Within hybrid DFT (HSE06), V4WMo3O22 (Cc) is found to have a calculated smallest direct band-gap energy E_g,dir of 2.45 eV.
Within DFT (r2SCAN), Sr2TiGeO6(210) surface (Fm-3m) is found to have a surface energy of 1.22 J m⁻².
Hf3Ti3N5 (C2/m) was studied in DFT (r2SCAN), where its net magnetization equals 0.00 μ_B/atom.
WMoTeSe3(11-20) surface (P3m1) was studied in DFT (r2SCAN), where its surface energy equals 1.43 J m⁻².
Within DFT (r2SCAN), Pr2SnS5 (Pbam) is found to have a G of 34 GPa and a modulus of elasticity in tension of 89 GPa.
Within r2SCAN+rVV10, SnGe6Si (I-4) is found to have a mean atomic volume of 23.5 Å³/atom.
ReIr3B2 (P6_3/mmc) was studied in a learned potential, on a structure that the potential relaxed and DFT didn't, where its MLIP-relaxed volume (no DFT relaxation) equals 11.70 Å³/atom, its ΔE_f with both energy and relaxation from an ML potential instead of DFT equals -0.108 eV atom⁻¹ and its ΔE_MLIP vs. competing phases (MLIP-relaxed, not DFT-relaxed) equals 134 meV/atom.
Sc5Si6 (Cmmm) was studied in DFT (r2SCAN), where its density ρ equals 3.34 g cm⁻³, its energy relative to the most stable decomposition products equals 29 meV/atom, its atomisation energy per atom equals 5.13 eV atom⁻¹ and its electronic density of states at the Fermi level N(E_F) equals 0.37 per eV per atom.
Hf3Pb2N2 (P6_3/mmc) was studied in DFT (r2SCAN), where its density ρ equals 12.48 g cm⁻³, its atomisation energy per atom equals 5.92 eV atom⁻¹ and its electronic density of states at the Fermi level N(E_F) equals 0.681 per eV per atom.
Within DFT (r2SCAN), KSc(CO3)2(01-18) surface (R-3c) is found to have a surface energy of 0.48 J m⁻².
Within r2SCAN+rVV10, ScGa2As2Te2 (P-3m1) is found to have a G of 15 GPa and a modulus of elasticity in tension of 40 GPa.
Within DFT (r2SCAN), Sr2Nb5O9 (P4/mmm) is found to have a net magnetization of 0.00 μ_B/atom.
Within DFT (r2SCAN), RbBa2ReO6 (P21/c) is found to have a formation energy of -2.46 eV atom⁻¹.
Sr4SiP4(110) surface (P-43n) was studied in r2SCAN+rVV10, where its ionisation energy equals 2.96 eV.
Within r2SCAN, harmonic, Pt7Ge (Fm-3m) is found to have a lowest optical phonon frequency ω_opt(Γ) in r2SCAN (< 0 if imaginary) of -26 cm⁻¹, a highest Γ-point phonon frequency without LO-TO splitting (r2SCAN) of 199 cm⁻¹, a r2SCAN frequency of the softest cell-doubling mode (imaginary shown as negative) of 11 cm⁻¹, a softest unstable phonon frequency calculated with the r2SCAN functional (negative, or 0 if there is none) of -26 cm⁻¹ and a phonon cutoff frequency from r2SCAN of 199 cm⁻¹.
Within DFT (r2SCAN), Ba2Ag2Te3 (C2/m) is found to have a net magnetization of 0.00 μ_B/atom.
Si19C20 (P31m) was studied in DFT (r2SCAN), where its formation energy equals -0.25 eV atom⁻¹.
LaSiO3(110) surface (P2_1/c) was studied in DFT (r2SCAN), where its ionisation energy equals 5.43 eV.
Within DFT (r2SCAN), Sc2Ti3N3 (P63/mmc) is found to have a calculated energy gap of 0.00 eV.
Within hybrid DFT (HSE06), KBeP (P6_3/mmc) is found to have a calculated smallest direct band-gap energy E_g,dir of 2.02 eV.
RuTeSe (P213) was studied in DFT (r2SCAN), where its density ρ equals 8.53 g cm⁻³, its energy relative to the most stable decomposition products equals 16 meV/atom and its atomisation energy per atom equals 4.14 eV atom⁻¹.
Cr5IrTa6O24 (P2/m) was studied in r2SCAN+U, where its B_0 equals 240 GPa.
La4Ta11VO36 (P1) was studied in hybrid DFT (HSE06), where its calculated energy gap equals 3.30 eV.
Within r2SCAN+rVV10, AcO (R-3m) is found to have a density ρ of 8.73 g cm⁻³, an energy relative to the most stable decomposition products of 106 meV/atom, an atomisation energy per atom of 6.29 eV atom⁻¹ and an electronic density of states at the Fermi level N(E_F) of 0.24 per eV per atom.
Within HSE06+D3, Ag2Mo4S9 (P2_1) is found to have a mean atomic volume of 17.9 Å³/atom.
Li3Al2H9 (P6_3/m) was studied in G0W0 from r2SCAN, where its calculated G₀W₀ quasiparticle band gap equals 6.37 eV.
GdGe39AsTe7Se32 (P1) was studied in DFT (r2SCAN), where its density ρ equals 5.29 g cm⁻³, its energy relative to the most stable decomposition products equals 84 meV/atom and its atomisation energy per atom equals 3.37 eV atom⁻¹.
Rb2CdZn5O7 (Pmn21) was studied in r2SCAN+rVV10, where its density ρ equals 5.80 g cm⁻³, its energy relative to the most stable decomposition products equals 25 meV/atom and its atomisation energy per atom equals 3.65 eV atom⁻¹.
Ti3CuAu2 (P2_1/m) was studied in DFT (r2SCAN), where its G equals 54 GPa and its modulus of elasticity in tension equals 143 GPa.
clinopyroxene CaCoSi2O6 was studied in r2SCAN+U, where its net magnetization equals 0.00 μ_B/atom.
ThHf7C8(100) surface (Fm-3m) was studied in DFT (LDA), where its surface energy equals 1.70 J m⁻².
Within r2SCANh, NaMg7Zn15GaN16 (P3m1) is found to have a mean atomic volume of 10.9 Å³/atom.